DFT results

clean Ru(0001) surface, HfCl4 adsorbed on a full inhibitor layer of butylphosphonic acid (bound by BuPO3H2 → PC4H10O3* + ½ H2; 5.7 per nm²), less one molecule per cell,, 1.57 nm² supercell, gas pressure 10 Pa
functional: transition-state theory on rev-vdW-DF2//r²SCAN+rVV10
remark: not checked against measurements; the reference layer relaxed to a lower form; with estimated vibrations
log10 of the equilibrium fractional coverage by the intact molecule at 250 °C, ignoring reactions: -10.4

HF adsorbate on hydroxylated monoclinic ZrO2(-111) with surface densities of 2.3 nm⁻² terminal OH, 2.3 nm⁻² bridging OH and 2.3 nm⁻² H2O, adsorbed as the whole molecule, 0.75 per square nanometre
functional: r²SCAN+rVV10
remark: at best metastable, as a reacted form is lower in r2SCAN+rVV10
sum of the net atomic Bader charges over the adsorbate: -0.06 e
adsorption-induced vacuum level shift: 0.36 eV

SiH4/TiC(100) adsorption system with a bare substrate, adsorbed as the whole molecule, 0.82 per square nanometre
functional: RPBE
remark: at best metastable, as a reacted form is lower in r2SCAN+rVV10
d_min(Si_ads-C_surf): 1.88 Å

clean NiAl(110) surface, Si atom (bonded to 4 F, and to Ni of the surface) of intact adsorbed SiF4, surface coverage 1.08 nm⁻²
functional: r²SCAN ΔSCF on r²SCAN+rVV10 geometries
remark: not checked against measurements; partly dissociated, with a bond stretched by over 18%
ΔBE(Si 2p3/2) vs. Si bonded to 4 F in gas-phase SiF4, after adding the work function Φ of the adsorbate-free surface: -4.96 eV
initial-state component of the Si 2p3/2 XPS chemical shift with respect to Si coordinated by 4 F in gaseous SiF4, after addition of the adsorbate-free substrate's work function: -0.99 eV
core-hole relaxation component of the silicon 2p3/2 binding energy shift relative to Si bonded to 4 F in an isolated SiF4 molecule, vacuum-aligned by adding the work function of the adsorbate-free slab: -3.97 eV

clean TiN(100) surface, reaction SiMe2(tBu)(NMe2) → C8H20NSi* + H* (by C-H scission, on the surface's metal atoms; SiMe2(tBu)(NMe2) = (tert-butyl)(dimethylamino)dimethylsilane), A = 1.16 nm² per cell
functional: r²SCAN+rVV10
net Bader charge of the reacting Ti atom at the TS: 1.83 e
net Bader charge of the reacting C atom at the TS: 0.07 e
net Bader charge of the reacting H atom at the TS: -0.23 e

wz-GaN with a cation-site Lu concentration of 16.7%, (0001) film, +1% biaxial strain, one Ga40Lu8N48 SQS, single-domain
functional: LDA
remark: the same calculation in r2SCAN+rVV10 missed its lab check
effective piezoelectric coefficient d33,f of a clamped film along the film normal: 5.46 pm/V

α-cristobalite SiO2(101) with 4.9 single silanols per nm², surface O atom (bonded to H and Si, and to Hf of the adsorbate; level with the adsorbate-free surface's top heavy atom) beside the adsorbed product of the step O-HfBr3* + H2O → O-HfBr2(OH)* + HBr (earlier: HfBr4 binds at O-H and loses Br as HBr), coverage 0.61 per nm²
functional: r²SCAN+rVV10
remark: the product may have lower forms
oxygen–hydrogen bond length: 0.96 Å
oxygen–silicon bond length: 1.65 Å
interatomic distance of the O-Hf bond (substrate to adsorbate): 2.45 Å

gas-phase ion-pair formation e⁻ + Mg(iPr)Cl → MgCl⁻ + iPr⁺ + e⁻
functional: ωB97M-V//ωB97X-D3(BJ)
remark: not checked against measurements
minimum energy thermochemically required for the reaction at 0 K: 7.86 eV

loss of one Br atom from adsorbed SiH3Br to the surface, forming SiH3* and Br*, on Si-terminated WSi2(112) in the tetragonal phase
functional: r²SCAN+rVV10//rev-vdW-DF2
remark: not checked against measurements
energy of reaction with all species adsorbed separately: -1.44 eV

4H-silicon carbide (space group P6_3mc), Cu atom occupying a Si lattice site, at the h site of Si, total magnetic moment 2 μ_B for q = -1 and 1 μ_B for q = -2
functional: HISS
remark: such values missed their lab check
FWHM at 0 K of the luminescence from electron capture by a centre of charge -1: 0.35 eV
PL FWHM (0 K, hole capture, initial charge -2): 0.35 eV

amorphous InGaZnO4 generated with a cooling rate of 270 K/ps, O atom (bonded to 1 In and 2 Ga; 2.78 Å from the defect) at an O vacancy (charge +2; the missing O was bonded to 1 Ga and 2 Zn; nearest metals Zn at 2.2 Å, Zn at 2.4 Å, Ga at 2.5 Å, Ga at 2.7 Å and Ga at 2.7 Å)
functional: r2SCAN
remark: such values missed their lab check; a learned potential made the glass; includes a lasting rearrangement of the glass
¹⁷O C_Q: -2.61 MHz
η_Q: 0.78

self-trapped holes (a peroxide at charge +2) in amorphous In-Ga-Zn oxide (In:Ga:Zn = 1:4:1), on atoms within a few Å of an O site at the top of the valence band, originally bonded to Ga at 1.82 Å, Ga at 1.91 Å, In at 2.10 Å, Fermi level at the conduction band minimum, against the perfect film
functional: HISS
remark: a learned potential made the glass; not checked against measurements, and a related check on crystals missed; one site in one model; includes a lasting rearrangement of the glass
defect formation energy E^f[X^q] for q = +2: 4.70 eV

3-layer stack of H-MoTe2 in AbA BcB CaC stacking, stacking order: bottom → top, anions: uppercase, doping: symmetric dual gate, carrier temperature: 300 K, geometry: fixed, step: top vacuum − bottom vacuum, each extrapolated to midway between the outermost atoms
functional: LDA
remark: the same calculation in r2SCAN+rVV10 missed its lab check
potential step at a hole density of 3×10¹³ cm⁻²: -64.8 mV
potential step at a hole density of 1×10¹³ cm⁻²: -104.4 mV
potential step at a hole density of 0.3×10¹³ cm⁻²: -127.3 mV
built-in potential step without free carriers: -139.2 mV
potential step at an n-type carrier density of 0.3×10¹³ cm⁻²: -130.4 mV
potential step at an n-type carrier density of 1×10¹³ cm⁻²: -111.3 mV

amorphous organosilicate dielectric (SiCOH) averaging 0.33 methyl groups per silicon atom (simulated as Si30C10O55H30), reaction Si-O + NH3 → Si-NH2 + H-O of one molecule with one Si-O bond, in the transition-state structure for one 1.62 Å bond of the attacked SiO4 unit, selected for a low-energy TS, the leaving O bridging 2 Si at an angle of 122°
functional: r²SCAN+rVV10
remark: the glass is a bond-switching model
Bader charge on the attacked Si atom: 3.22 e
net atomic charge of the leaving O from Bader analysis: -1.54 e
AIM charge on the nitrogen atom from the reactant molecule: -1.52 e
net Bader charge on the transferring H: 0.62 e

amorphous gallium-zinc oxide (1:2 Ga:Zn), Zn atom (bonded to 4 O; 3.14 Å from the defect) at an O vacancy holding one H (charge +1; as H on metal; the missing O was bonded to 1 Ga and 3 Zn; nearest metals Ga at 1.8 Å, Zn at 1.9 Å, Zn at 2.4 Å, Zn at 3.0 Å and Zn at 3.2 Å)
functional: LAK on r²SCAN geometries
remark: such values missed their lab check; a learned potential made the glass
C_Q (e²qQ/h) of ⁶⁷Zn: -24.6 MHz

Pbca-phase ZrO2:Y (Y on 6.25% of cation sites) with compensating vacancies on 1.56% and further uncompensated vacancies on 1.56% of O sites, stress-free, Zr30Y2O62 SQS supercell, one configuration
functional: HSE06 on r²SCAN+rVV10 geometries
remark: not checked against measurements
ΔE_HOMO relative to the polar Pca2_1 phase, aligned at the anions: -0.07 eV
conduction-band offset relative to the polar Pca21 phase (anion-aligned): -0.09 eV